formula	symmetry	theory	excess enthalpy over a mechanical mixture of F-43m AlSb and F-43m InSb [meV atom⁻¹]
AlIn<sub>3</sub>Sb<sub>4</sub>	No. 215	PET-OMAD-S (machine-learned potential)	6.271